Simulation summary

LaC2IO6 (space group C2/c, monoclinic), at 300 K
functional: DFT-r2SCAN
lattice thermal conductivity: 3.7 W/(m K)
isotopically pure lattice thermal conductivity: 3.7 W/(m K)
lattice thermal conductivity in 100 nm grains: 2.9 W/(m K)
lattice thermal diffusivity: 2.1 mm²/s
heat capacity weighted anharmonic linewidth percent of frequency: 2.1

cesium indium pyrophosphate (space group P21/c, monoclinic), at 300 K
functional: DFT-r2SCAN
lattice thermal conductivity: 0.89 W/(m K)
isotopically pure lattice thermal conductivity: 0.89 W/(m K)
lattice thermal conductivity in 100 nm grains: 0.82 W/(m K)
lattice thermal diffusivity: 0.49 mm²/s
heat capacity weighted anharmonic linewidth percent of frequency: 3.5

KHC3O2 (space group P21/c), at 300 K
functional: DFT-r2SCAN
lattice thermal conductivity (b): 0.97 W/(m K)

Rb2Ni(H2P2O7)2·2H2O (space group P-1, triclinic), at 300 K
functional: r2SCAN+U
lattice thermal conductivity: 1.2 W/(m K)
isotopically pure lattice thermal conductivity: 1.2 W/(m K)
lattice thermal conductivity in 100 nm grains: 1.1 W/(m K)
lattice thermal diffusivity: 0.63 mm²/s
heat capacity weighted anharmonic linewidth percent of frequency: 4.0

BSeF (space group R3m), at 300 K
functional: r2SCAN+rVV10
lattice thermal conductivity (a): 24 W/(m K)
lattice thermal conductivity (b): 24 W/(m K)

dehydroxylated pyrophyllite (Al2Si4O11), at 300 K
functional: r2SCAN+rVV10
lattice thermal conductivity (a): 12 W/(m K)
lattice thermal conductivity (b): 12 W/(m K)

poitevinite (CuSO4·H2O), at 300 K
functional: DFT-r2SCAN
lattice thermal conductivity (a): 3.8 W/(m K)

K2PdS2O8 (space group P-1, triclinic), at 300 K
functional: DFT-r2SCAN
lattice thermal conductivity: 1.4 W/(m K)
isotopically pure lattice thermal conductivity: 1.4 W/(m K)
lattice thermal conductivity in 100 nm grains: 1.2 W/(m K)
lattice thermal diffusivity: 0.81 mm²/s
heat capacity weighted anharmonic linewidth percent of frequency: 3.7

PdBaO3 (space group P63cm, hexagonal), at 300 K
functional: DFT-r2SCAN
lattice thermal conductivity (a): 2.3 W/(m K)
lattice thermal conductivity (b): 2.3 W/(m K)
lattice thermal conductivity (c): 28 W/(m K)

moganite-type aluminium phosphate, at 600 K
functional: DFT-r2SCAN
lattice thermal conductivity: 2.9 W/(m K)
isotopically pure lattice thermal conductivity: 2.9 W/(m K)
lattice thermal conductivity in 100 nm grains: 2.5 W/(m K)
lattice thermal diffusivity: 1.1 mm²/s
heat capacity weighted anharmonic linewidth percent of frequency: 3.1

SrGaH5 (space group Pnma), at 300 K
functional: DFT-r2SCAN
lattice thermal conductivity (b): 3.4 W/(m K)
lattice thermal conductivity (c): 1.6 W/(m K)

MnP4O11 (space group P21/c), at 300 K
functional: r2SCAN+U
lattice thermal conductivity (a): 1.1 W/(m K)
lattice thermal conductivity (c): 1.3 W/(m K)

VLiRb2O4 (space group Cmc21, orthorhombic), at 300 K
functional: DFT-r2SCAN
lattice thermal conductivity: 0.97 W/(m K)
isotopically pure lattice thermal conductivity: 0.98 W/(m K)
lattice thermal conductivity in 100 nm grains: 0.91 W/(m K)
lattice thermal diffusivity: 0.50 mm²/s
heat capacity weighted anharmonic linewidth percent of frequency: 4.8

Mn2Fe(PO4)3 (space group C2/c), at 300 K
functional: r2SCAN+U
lattice thermal conductivity (a): 1.8 W/(m K)

Zn2BO4H (space group P21, monoclinic), at 300 K
functional: DFT-r2SCAN
lattice thermal conductivity: 5.2 W/(m K)
isotopically pure lattice thermal conductivity: 5.2 W/(m K)
lattice thermal conductivity in 100 nm grains: 3.2 W/(m K)
lattice thermal diffusivity: 2.3 mm²/s
heat capacity weighted anharmonic linewidth percent of frequency: 2.5

YBO2Se (space group Cmc21), at 300 K
functional: DFT-r2SCAN
lattice thermal conductivity: 5.1 W/(m K)
isotopically pure lattice thermal conductivity: 5.2 W/(m K)
lattice thermal conductivity in 100 nm grains: 4.0 W/(m K)
lattice thermal diffusivity: 3.4 mm²/s
heat capacity weighted anharmonic linewidth percent of frequency: 1.9

Ga5Yb3O12 (space group Ia-3d, cubic), at 600 K
functional: DFT-r2SCAN
lattice thermal conductivity: 3.6 W/(m K)
isotopically pure lattice thermal conductivity: 3.6 W/(m K)
lattice thermal conductivity in 100 nm grains: 2.5 W/(m K)
lattice thermal diffusivity: 1.1 mm²/s
heat capacity weighted anharmonic linewidth percent of frequency: 4.1

ZnGe(PO4)2 (space group C2/m), at 300 K
functional: DFT-r2SCAN
lattice thermal conductivity: 3.6 W/(m K)
isotopically pure lattice thermal conductivity: 3.6 W/(m K)
lattice thermal diffusivity: 1.4 mm²/s
heat capacity weighted anharmonic linewidth percent of frequency: 3.1

Ca2H3Br (space group P-3m1, trigonal), at 300 K
functional: DFT-r2SCAN
lattice thermal conductivity (c): 1.6 W/(m K)

CaB5O7F3 (space group Cmc21, orthorhombic), at 300 K
functional: DFT-r2SCAN
lattice thermal conductivity: 2.5 W/(m K)
isotopically pure lattice thermal conductivity: 2.6 W/(m K)
lattice thermal conductivity in 100 nm grains: 2.2 W/(m K)
lattice thermal diffusivity: 1.1 mm²/s
heat capacity weighted anharmonic linewidth percent of frequency: 2.0

Na2Se2O7 (space group P-1, triclinic), at 300 K
functional: DFT-r2SCAN
lattice thermal conductivity: 1.1 W/(m K)
isotopically pure lattice thermal conductivity: 1.1 W/(m K)
lattice thermal conductivity in 100 nm grains: 0.99 W/(m K)
lattice thermal diffusivity: 0.49 mm²/s
heat capacity weighted anharmonic linewidth percent of frequency: 5.2

FeMgP4O12 (space group C2/c, monoclinic), at 600 K
functional: r2SCAN+U
lattice thermal conductivity (a): 1.4 W/(m K)
lattice thermal conductivity (b): 1.9 W/(m K)
lattice thermal conductivity (c): 1.5 W/(m K)

SrB5O7F3 (space group Cmc21, orthorhombic), at 600 K
functional: DFT-r2SCAN
lattice thermal conductivity: 1.7 W/(m K)
isotopically pure lattice thermal conductivity: 1.8 W/(m K)
lattice thermal conductivity in 100 nm grains: 1.6 W/(m K)
lattice thermal diffusivity: 0.56 mm²/s
heat capacity weighted anharmonic linewidth percent of frequency: 3.4

alpha-cristobalite SiO2 (space group P41212), at 300 K
functional: DFT-r2SCAN
lattice thermal conductivity: 8.0 W/(m K)
isotopically pure lattice thermal conductivity: 8.0 W/(m K)
lattice thermal conductivity in 100 nm grains: 6.9 W/(m K)
lattice thermal diffusivity: 4.7 mm²/s
heat capacity weighted anharmonic linewidth percent of frequency: 2.7
experiment: thermal conductivity 6 W/(m K) (α-cristobalite, 298 K, approximate value)